Q: What does r2SCAN give for the (110) surface of antiperovskite Sc3AlC [Pm-3m] (ending in half a plane of Sc over ScAlC)?
A: The surface energy σ is 1.86 J/m².

Task: estimate the r2SCAN result for the intermetallic ErZn12 (110) surface [I4/mmm] (terminated by a half layer of Zn, with 2 Zn and 2 Zn beneath).
Answer: surface energy σ 1.31 J/m²

Q: What does r²SCAN+U give for the Rb2Ni(H2P2O7)2·2H2O (100) surface [P-1] (O-terminated, with H beneath)?
A: The surface energy σ is 0.34 J/m².

Task: estimate the r2SCAN result for the intermetallic Zr2Ni2In (110) surface [P4/mbm] (terminated by a half layer of In, with Zr beneath).
Answer: surface energy σ 1.87 J/m²

Q: What does r2SCAN give for the (101) surface of MgVO3 [Cmcm] (ending in MgVO3 over MgVO3)?
A: The surface energy σ is 0.88 J/m².

Task: estimate the r²SCAN+U result for the rock salt NiO (100) surface (NiO-terminated, with NiO beneath).
Answer: surface energy σ 1.14 J/m²

Task: estimate the r²SCAN+rVV10 result for the (001) face of CaLa5Te6 (calcium lanthanum telluride) [C2/m] (terminated by a half layer of CaLa2, with 3 Te beneath).
Answer: surface energy σ 1.08 J/m²

Q: What does r2SCAN give for the (100) surface of K2InCl5·H2O [Pnma] (ending in 2 H over O, Cl and 2 Cl)?
A: The surface energy σ is 0.19 J/m².

Q: What does r2SCAN give for the (103) face of GdCu2Si2 (gadolinium copper silicide) [I4/mmm] (Cu-terminated, with Si beneath)?
A: The surface energy σ is 1.41 J/m².

Q: What does r²SCAN+U give for the (10-1) face of CaLa2MoO6 (calcium lanthanum molybdenum oxide) [P21/c] (O-terminated, with O and O beneath)?
A: The surface energy σ is 1.19 J/m².

Q: What does r2SCAN give for the (101) surface of tetragonal SrZrO3 [I4/mcm] (ending in half a plane of SrO over O)?
A: The surface energy σ is 1.61 J/m².

Q: What does r2SCAN give for the Nb7Co6 mu phase (01-12) surface (NbCo2-terminated, with Nb beneath)?
A: The surface energy σ is 2.73 J/m².

Task: estimate the r²SCAN+rVV10 result for the (100) surface of Cu2HgSnTe2Se2 [C2] (ending in half a plane of Cu over TeSe).
Answer: surface energy σ 0.40 J/m²

Q: What does r2SCAN give for the (110) surface of DySe [Fm-3m] (ending in DySe over DySe)?
A: The surface energy σ is 0.98 J/m².

Q: What does r²SCAN+rVV10 give for the (210) surface of In3GaSb4 [P-43m] (ending in half a plane of InGa over Sb)?
A: The surface energy σ is 0.77 J/m².

Q: What does r²SCAN+rVV10 give for the AgIn2AsTe2 (100) surface [I-4m2] (AgIn2AsTe2-terminated, with AgIn2AsTe2 beneath)?
A: The surface energy σ is 0.51 J/m².

Q: What does r2SCAN give for the intermetallic Ni3Pt4Sn (101) surface [I4/mmm] (terminated by a half layer of Sn, with Pt beneath)?
A: The surface energy σ is 1.94 J/m².

Q: What does r2SCAN give for the CuCo(PO4)2 (001) surface [P21/m] (O-terminated, with P beneath) (remark: The electron affinity lies outside the usual range, so it may be wrong)?
A: The surface energy σ is 0.75 J/m².

Q: What does r²SCAN+rVV10 give for the C10H4O4Pb (001) surface [P-1] (terminated by Pb (out of PbO), with O (out of HO), H (out of HO), O (out of PbO) and C beneath)?
A: The surface energy σ is 0.24 J/m².

Task: estimate the r²SCAN+rVV10 result for the PuBr3-type DyCl3 (021) surface (Cl-terminated, with Dy beneath).
Answer: surface energy σ 0.24 J/m²

Task: estimate the r2SCAN result for the intermetallic SmPdSn (001) surface [Pnma] (Sm-terminated, with PdSn beneath).
Answer: surface energy σ 1.40 J/m²

Q: What does r2SCAN give for the (110) surface of stannite Cu2ZnGeS4 [I-42m] (ending in half a plane of Cu2S2 over ZnGeS2)?
A: The surface energy σ is 0.70 J/m².

Task: estimate the r²SCAN+rVV10 result for the (10-10) face of YAg3Te3 (yttrium silver telluride) [R-3] (terminated by a half layer of YAg3Te3, with YAg3Te3 beneath).
Answer: surface energy σ 0.52 J/m²

Task: estimate the r2SCAN result for the intermetallic W3Al8 (401) surface [C2/m] (W3Al8-terminated, with W3Al8 beneath).
Answer: surface energy σ 2.29 J/m²